Calculated properties

compound & symmetry & functional & result \\
\hline
RbKPdTeO5 & P21/m & HSE06 & calculated band gap 3.45 eV \\
cubic Sc3As5O12 & No. 217 & r²SCAN & formation energy -2.23 eV per atom \\